First-principles data

With GGA-PBE, we obtain for ordered Na₀.₅K₀.₅HS (Pccm) (in the NaAgH₂S₂ lattice) a mean nearest-neighbour distance of 1.826 angstrom and an avg. NN distance at the K site (8 neighbors) of 2.966 angstrom. With GGA-PBEsol, we obtain for CaTlAlN2 (Cm) (on the lattice of CaTlInN2) a mean nearest-neighbour distance of 2.242 angstrom and an avg. NN distance at the Al site (3 neighbors) of 2.069 angstrom.